## AgCu7 (R-3m)
SevenNet-l3i5 (machine-learned potential) results
Voigt–Reuss–Hill shear modulus: 36.22 GPa
Hill Young's modulus EH: 99.64 GPa
c11: 198.4 GPa
c12: 112.9 GPa
c13: 91.38 GPa
c33: 214.1 GPa

## Rh7Si (Fm-3m)
PET-OMat-S (machine-learned potential) results
Voigt–Reuss–Hill shear modulus: 125.4 GPa
Hill Young's modulus EH: 321.2 GPa
c11: 360.9 GPa
c12: 185.6 GPa
c44: 159.4 GPa
Poisson's ratio from the Hill-averaged bulk and shear moduli: 0.281

## SrZrO3 (R-3)
PET-OMat-S (machine-learned potential) results
Voigt–Reuss–Hill shear modulus: 47.09 GPa
Hill Young's modulus EH: 124.0 GPa
c11: 216.0 GPa
c12: 110.0 GPa
c13: 66.34 GPa
c33: 140.3 GPa
experiment: SrZrO3 (perovskite, Pnma): Young's modulus 170 GPa

## Au2Ni (C2/m)
MACE-MPA-0 (machine-learned potential) results
Voigt–Reuss–Hill shear modulus: 34.29 GPa
Hill Young's modulus EH: 95.30 GPa
Poisson's ratio from the Hill-averaged bulk and shear moduli: 0.390
longitudinal wave velocity of the polycrystalline aggregate: 3.449 km s⁻¹
speed of sound (shear waves, polycrystal): 1.466 km s⁻¹
ΘD (elastic): 197.0 K

## Ag3LiC4N4S4 (P1)
PET-OMAD-S (machine-learned potential) results
Voigt–Reuss–Hill shear modulus: 9.50 GPa
Hill Young's modulus EH: 24.92 GPa
Poisson's ratio from the Hill-averaged bulk and shear moduli: 0.311
longitudinal wave velocity of the polycrystalline aggregate: 3.223 km s⁻¹
speed of sound (shear waves, polycrystal): 1.686 km s⁻¹
ΘD (elastic): 216.4 K

## ZrMnNi2 (Pmmm)
SevenNet-l3i5 (machine-learned potential) results
remark: not the ground state
Voigt–Reuss–Hill shear modulus: 51.30 GPa
Hill Young's modulus EH: 140.3 GPa
max. Γ phonon freq. (computed cell): 278.0 cm^-1
Poisson's ratio from the Hill-averaged bulk and shear moduli: 0.367
longitudinal wave velocity of the polycrystalline aggregate: 5.545 km s⁻¹
speed of sound (shear waves, polycrystal): 2.541 km s⁻¹

## TiRh2Al5 (Cm)
SevenNet-l3i5 (machine-learned potential) results
Voigt–Reuss–Hill shear modulus: 37.71 GPa
Hill Young's modulus EH: 102.5 GPa
Poisson's ratio from the Hill-averaged bulk and shear moduli: 0.360
longitudinal wave velocity of the polycrystalline aggregate: 5.639 km s⁻¹
speed of sound (shear waves, polycrystal): 2.640 km s⁻¹
ΘD (elastic): 359.6 K

## MgTiNi4 (F-43m), on the lattice of MgZrNi4
SevenNet-l3i5 (machine-learned potential) results
Voigt–Reuss–Hill shear modulus: 47.61 GPa
Hill Young's modulus EH: 125.7 GPa
c11: 163.3 GPa
c12: 92.74 GPa
c44: 58.22 GPa
Poisson's ratio from the Hill-averaged bulk and shear moduli: 0.320